{"compound": "Bi17W3O34", "space_group": "P1", "method": "r2SCAN+U", "O 2p orbital occupancy per atom": 5.0, "band center ε_2p − E_VBM of occupied O states [eV]": -4.18}
{"compound": "La3Au2Ge4", "space_group": "No. 12", "method": "DFT (r2SCAN)", "ω_p [eV]": 2.70, "square root of the mean-square Fermi velocity [×10⁵ m/s]": 3.62, "ρλ [×10⁻¹⁶ Ω m²]": 28.3, "smallest intraband plasma frequency [eV]": 1.95, "ħω_p (max) [eV]": 3.40, "resistivity × MFP along the best axis [×10⁻¹⁶ Ω m²]": 20.9}
{"compound": "Ca3Ir2Zn9", "space_group": "No. 71", "method": "DFT (r2SCAN)", "closest Zn–Zn contact distance [angstrom]": 2.51, "d_NN(Ir–Zn) [angstrom]": 2.60, "d_NN(Ca–Zn) [angstrom]": 2.97, "d_NN(Ca–Ir) [angstrom]": 3.02}
{"compound": "La2CuAu", "space_group": "No. 38", "method": "DFT (r2SCAN)", "DOS at E_F [per eV per atom]": 0.63}
{"compound": "LiGdP4O12", "space_group": "No. 15", "method": "r2SCAN shifted to the HSE06 gap", "n (E ∥ b, λ = 589 nm)": 1.57, "index of refraction for 589 nm light polarized perpendicular to the bc-plane": 1.57, "RI at 589 nm (along c)": 1.59}
{"compound": "Sc5ZrPt4", "space_group": "No. 123", "method": "DFT (r2SCAN)", "bulk elastic modulus [GPa]": 119}
{"compound": "MgP2", "space_group": "Cmce", "method": "DFT (r2SCAN)", "closest P–P contact distance [angstrom]": 2.20, "d_NN(Mg–P) [angstrom]": 2.63}
{"compound": "V5Si2P", "space_group": "No. 140", "method": "DFT (r2SCAN)", "absorption cross section per unit volume of a small sphere in water from 400 to 700 nm [μm²/μm³]": 15, "absorption cross section per unit volume of a small sphere in water from 700 to 1350 nm [μm²/μm³]": 5.6}
{"compound": "BaGeSe3", "space_group": "No. 64", "method": "r2SCAN+rVV10", "EFG V_zz (Ba) [×10²¹ V/m²]": 3.63, "asymmetry parameter of the electric field gradient at Ba": 0.96, "Ba quadrupolar coupling magnitude [MHz]": 20.7, "maximum barium nuclear quadrupole resonance (NQR) frequency [MHz]": 11.9, "EFG V_zz (Ge) [×10²¹ V/m²]": -6.84, "asymmetry parameter of the electric field gradient at Ge": 0.28}
{"compound": "MnFe14Al", "space_group": "No. 65", "method": "DFT (r2SCAN)", "ΔH_f [eV atom⁻¹]": 0.0}
{"compound": "RhSbS3", "space_group": "No. 62", "method": "DFT (r2SCAN)", "K/G": 1.56, "speed of longitudinal sound waves [km s⁻¹]": 4.34, "transverse acoustic velocity [km s⁻¹]": 2.55, "average acoustic velocity [km s⁻¹]": 2.83, "Θ_D [K]": 310, "κ_min [W m⁻¹ K⁻¹]": 0.71}
{"compound": "Sr2Zn3", "space_group": "Cmcm", "method": "DFT (r2SCAN)", "absorption cross section per unit volume of a small sphere in water from 400 to 700 nm [μm²/μm³]": 43, "absorption cross section per unit volume of a small sphere in water from 700 to 1350 nm [μm²/μm³]": 5.8}
{"compound": "Al4SnS7", "space_group": "No. 31", "method": "DFT (r2SCAN)", "pressure derivative of the band gap [meV/GPa]": -41.8, "calculated band-gap deformation potential dE_g/d ln V [eV]": 1.04, "calculated volume deformation potential of the minimum direct band gap [eV]": 1.05, "bulk modulus [GPa]": 24.9}
{"compound": "Y6O", "space_group": "No. 62", "method": "DFT (r2SCAN)", "net spin moment [Bohr magnetons per atom]": 0.0}
{"compound": "Y3Au2Si4", "space_group": "C2/m", "method": "DFT (r2SCAN)", "absorptive part of the interband relative permittivity at 3 eV": 12, "absorptive part of the interband relative permittivity at 5 eV": 9.5}
{"compound": "KSrMoCl6", "space_group": "No. 163", "method": "r2SCAN+U+rVV10", "spin splitting between the valence band edges [eV]": 0.95, "energy of the other spin channel's band edge above the conduction band minimum [eV]": 0.40}
{"compound": "Ba5PtAs2O", "space_group": "Cmc21", "method": "r2SCAN+rVV10", "a-axis electron effective mass [m_e]": 0.75, "electron mass parallel to the c-axis [m_e]": 0.79, "effective electron mass in the b direction [m_e]": 4.1}
{"compound": "Ca2PtGa10", "space_group": "No. 139", "method": "DFT (r2SCAN)", "reflectance trough wavelength [nm]": 730, "dip reflectance [%]": 53}
{"compound": "NbPdTe5", "space_group": "Pnma", "method": "r2SCAN+rVV10", "Pd 4d contribution to N(E_F) in states per eV per Pd atom": 0.13, "Nb 4d contribution to N(E_F) in states per eV per Nb atom": 0.28, "Te 5s contribution to N(E_F) in states per eV per Te atom": 0.010, "Te 5p contribution to N(E_F) in states per eV per Te atom": 0.28}
{"compound": "La4Sb3S", "space_group": "P2/c", "method": "r2SCAN+rVV10", "EFG V_zz (S) [×10²¹ V/m²]": 0.49, "asymmetry parameter of the electric field gradient at S": 0.91, "S quadrupolar coupling magnitude [MHz]": 0.826, "maximum sulfur nuclear quadrupole resonance (NQR) frequency [MHz]": 0.467}
{"compound": "Hf3Ni2Rh2As4", "space_group": "Pm", "method": "DFT (r2SCAN)", "ΔH_f [eV atom⁻¹]": -0.8}
{"compound": "Ce2NdTb3N6", "space_group": "No. 12", "method": "hybrid DFT (HSE06)", "remark": "4f moments left out", "largest absolute integrated magnetization in any Ce atomic sphere [μB]": 0.78}
{"compound": "Ni3Mn(PO4)4", "space_group": "No. 6", "method": "r2SCAN+U", "volume magnetization μ_0M [T]": 0.32, "spin polarization at the Fermi level [%]": 100}
{"compound": "KCuTiBr6", "space_group": "No. 5", "method": "r2SCAN+rVV10", "m_h* (∥ b) [m_e]": 1.1, "hole effective mass along the a axis [m_e]": 8.6}